{"formula": "IrSn2", "sg": "I4/mcm, No. 140", "xc": "r²SCAN", "net spin moment [μ_B/atom]": 0.00}
{"formula": "Li3InAl4Te8", "sg": "P-4, No. 81", "xc": "HSE", "computed band gap [eV]": 1.06}
{"formula": "BaRhH2", "sg": "P4/mmm, No. 123", "xc": "r²SCAN+rVV10", "spin polarization P of the electric current (P < 0 for minority spin) [%]": 0.0, "rms electron velocity at the Fermi level [10⁵ m/s]": 8.03, "lowest plasma frequency ωp along any direction [eV]": 2.37, "ρ0λ [10⁻¹⁶ Ω m²]": 15.7, "resistivity–mean free path product along the most favorable axis [10⁻¹⁶ Ω m²]": 11.3, "ρλ figure of merit along the least favorable axis [10⁻¹⁶ Ω m²]": 67.8}
{"formula": "Cs7RbTe2S10", "sg": "P1, No. 1", "xc": "r²SCAN+rVV10", "computed band gap [eV]": 1.57}
{"formula": "Cu3Tl2Ga10", "sg": "I4/mmm, No. 139", "xc": "GGA-PBEsol", "mass density [g cm⁻³]": 7.87, "electronic DOS g(EF) [per eV per atom]": 0.33}
{"formula": "InSiHS", "sg": "P21/m, No. 11", "xc": "DD-RSH-CAM with spin-orbit coupling", "computed band gap [eV]": 1.90}
{"formula": "CaMgSn2O6", "sg": "R3", "xc": "HSE", "computed band gap [eV]": 4.46}
{"formula": "AlHS2", "sg": "Cc, No. 9", "case": "gap: HSE06, wavelength: 589, thickness: 500", "xc": "r²SCAN with independent particles and HSE06's gap, where absorption reaches 1 per μm", "absorption onset (α = 1 μm⁻¹) [eV]": 4.71}
{"formula": "RbZn2As2H", "sg": "P3m1, No. 156", "xc": "r²SCAN", "net spin moment [μ_B/atom]": 0.00}
{"formula": "MgIrSn", "sg": "F-43m, No. 216", "case": "wavelength: 633, thickness: 10", "xc": "PBEsol, from the optical spectrum", "free-carrier plasma energy [eV]": 6.53}
{"formula": "CaBiO2Cl", "sg": "P21/m, No. 11", "xc": "HSE", "mean atomic volume [Å^3/atom]": 20.0}
{"formula": "InAl(BO3)2", "sg": "R-3, No. 148", "xc": "HSE", "E_f [eV per atom]": -2.49}
{"formula": "Na3Cl", "sg": "P4/mmm", "xc": "r²SCAN+rVV10, from the Fermi surface", "mean free-carrier plasma frequency ωpl [eV]": 3.97}
{"formula": "Li2SiAs2", "sg": "I-42d, No. 122", "xc": "r²SCAN+rVV10", "computed Kane energy EP of the lowest direct interband transition [eV]": 0.00}
{"formula": "NiRhP", "sg": "P-62m, No. 189", "xc": "r²SCAN", "net spin moment [μ_B/atom]": 0.00}
{"formula": "HfSb", "sg": "P63/mmc, No. 194", "case": "element: Sb", "xc": "PBEsol, harmonic", "lowest Γ-point optical phonon frequency (PBEsol, negative if imaginary) [1/cm]": 125, "GGA-PBEsol frequency of the top Gamma-point phonon excluding the LO shift [1/cm]": 175, "minimum phonon wavenumber over wave vectors that double the unit cell (DFT-PBEsol, negative when imaginary) [1/cm]": -11, "PBEsol frequency of the most unstable phonon mode (negative, or 0 if no mode is unstable) [1/cm]": -11, "maximum phonon frequency (PBEsol) [1/cm]": 184}
{"formula": "Ni2GaAl2Ge", "sg": "P-4m2, No. 115", "xc": "r²SCAN", "solar-weighted absorptance of a planar surface [%]": 30, "−Re(ε)/Im(ε) at a wavelength of 633 nm": 0.58, "R at 633 nm [%]": 48, "light transmittance τv of a layer of thickness 10 nm under daylight illumination [%]": 48}
{"formula": "YIrP", "sg": "P-6m2", "xc": "r²SCAN, for the best-conducting or the mean polarisation", "ħω_p of the lowest plasmon (most conductive polarisation or polarisation average) [eV]": 18.16}
{"formula": "CsLiBr2", "sg": "P4/nmm, No. 129", "xc": "r²SCAN", "E_f [eV per atom]": -1.89}
{"formula": "Li2HfS3", "sg": "R-3", "xc": "r²SCAN+rVV10", "net spin moment [μ_B/atom]": 0.00}
{"formula": "KCd6(P3O10)(P2O7)2", "sg": "P21/m, No. 11", "xc": "r²SCAN", "ε_inf": 2.89, "lowest Γ-point optical vibrational wavenumber [1/cm]": 21, "highest zone-centre vibrational frequency including the LO shift [1/cm]": 1245}
{"formula": "HgBi", "sg": "R-3m, No. 166", "xc": "r²SCAN+rVV10", "mean atomic volume [Å^3/atom]": 27.1}
{"formula": "Hg3GeF6", "sg": "P2/m, No. 10", "xc": "rev-vdW-DF2", "computed band gap [eV]": 0.75}
{"formula": "B1 YSe", "xc": "r²SCAN+rVV10, from the optical spectrum", "free-carrier plasma energy [eV]": 6.53}
{"formula": "Li2IrPd", "sg": "Pmm2", "xc": "r²SCAN", "mean atomic volume [Å^3/atom]": 13.4}
{"formula": "ThHg2", "sg": "P6/mmm, No. 191", "xc": "r²SCAN", "E_f [eV per atom]": -0.33}
{"formula": "HfNbSi", "sg": "Pnma, No. 62", "xc": "GGA-PBEsol", "E_f [eV per atom]": -0.77}
{"formula": "LuZnAlH", "sg": "P4/nmm, No. 129", "xc": "r²SCAN", "computed band gap [eV]": 0.00}
{"formula": "Hf2Bi", "sg": "I4/mmm, No. 139", "xc": "rev-vdW-DF2", "computed band gap [eV]": 0.00}
{"formula": "Y2Zn3Sn", "sg": "P3m1, No. 156", "xc": "GGA-PBEsol", "intrinsic (phonon-limited) resistivity along the easy transport direction at 300 K [μΩ-cm]": 18.39, "resistivity anisotropy ρ_max/ρ_min": 3.54, "phonon contribution to the electrical resistivity at 77 K (Ziman formula) [μΩ-cm]": 4.14, "temperature coefficient of the phonon-limited resistivity at 300 K [% per K]": 0.36, "Drude relaxation time at 300 K [fs]": 32.3, "PBEsol plasma energy [eV]": 2.50}
{"formula": "Li2Pb2Te3", "sg": "R-3m", "xc": "r²SCAN", "net spin moment [μ_B/atom]": 0.00}
{"formula": "Ca2B6O11", "sg": "P21/c, No. 14", "xc": "r²SCAN", "mean atomic volume [Å^3/atom]": 9.7}